With r²SCAN+U, we obtain for BaLaCoMnO₆ in #2 a density of 6.60 g/cm³ and an energy above competing phases of 12 meV/atom.
As measured, ZnO (hexagonal (C6v)) has a band gap of 3.44 eV (single crystal, direct). Calculations on ZnO in Pm-3n with r²SCANh yield a calculated band gap of 2.2 eV.
Calculations on Sr₂NiO₂Br₂ in #139 with r²SCAN+U+rVV10 yield a density of 5.26 g/cm³ and an energy above competing phases of 11 meV/atom.
With r2SCAN meta-GGA, we obtain for U4C3As2 in C2/m a magnetic moment of 0.0 μB/atom.
Calculations on YHS in #194 with DFT (PBE) yield a formation energy of -1.6 eV/atom.
Calculations on SrS in #221 with HSE06 hybrid DFT yield a magnetic moment of 0.0 μB/atom.
With r2SCAN meta-GGA, we obtain for NbTcO₄ in #113 a calculated least direct gap of 0.95 eV.
Calculations on NaMgAs in #216 with r2SCAN meta-GGA yield a bulk modulus of 44 GPa.
Calculations on U₂O₃Cl₄ in #10 with r²SCAN+rVV10 yield a formation energy of -2.7 eV/atom.
With r2SCAN meta-GGA, we obtain for C15 PrPt₂ (remark: 4f moments left out) a magnetic moment of 0.0 μB/atom.
As measured, AgI (phase not stated) has a formation enthalpy of -0.3205 eV/atom (298 K). Calculations on AgI in Pnma with r2SCAN meta-GGA yield a formation energy of -0.3 eV/atom.
Calculations on BaCaFe₂O₅ in #123 with r2SCAN meta-GGA yield a largest atomic moment of 3.58 μB, a magnetisation of 0.00 T and a lead of parallel spins over the best other order of -367.1 meV per magnetic atom.
Calculations on YZrPt₄ in #38 with a learned potential yield a height above the crystal of the lowest other structure that a search finds, as a learned potential, and not DFT, relaxes both of -49 meV per atom.
Calculations on Hf2IBr3 in Pmn21 with r²SCAN+rVV10 yield a magnetic moment of 0.0 μB/atom.
Calculations on Au₄P₂S₆ in #2 with HSE06 hybrid DFT yield a calculated least direct gap of 1.65 eV.
Calculations on Sr₄Pt₃Si₅ in #187 with r2SCAN meta-GGA yield a magnetic moment of 0.0 μB/atom.
With rev-vdW-DF2, we obtain for AlOF in #59 a density of 3.38 g/cm³.
With r2SCAN meta-GGA, we obtain for Sm₃NiAl₃Ge₂ in #189 (remark: 4f moments left out) a largest atomic moment of 0.24 μB, a magnetisation of 0.00 T, a size of the spin polarisation at Fermi level of 0.0 % and a lead of parallel spins over the best other order of -4.5 meV per magnetic atom.
Calculations on Co₉H in #164 with r2SCAN meta-GGA yield a magnetic moment of 0.0 μB/atom.
With r2SCAN meta-GGA, we obtain for NaTl2Bi in F-43m a formation energy of -0.2 eV/atom.
With r2SCAN meta-GGA, we obtain for Na₂PdC₂ in #71 a formation energy of 0.0 eV/atom.
Calculations on KAs(N3) in P-42m with r²SCAN+rVV10 yield a magnetic moment of 0.0 μB/atom.
With r2SCAN meta-GGA, we obtain for TaMn6Ir6 in I4/mmm a largest atomic moment of 3.67 μB, a magnetisation of 0.00 T, a size of the spin polarisation at Fermi level of 0.0 % and a lead of parallel spins over the best other order of -194 meV per magnetic atom.
With r²SCAN+U, we obtain for Mg2MnOF4 in Pnnm a formation energy of -3.3 eV/atom.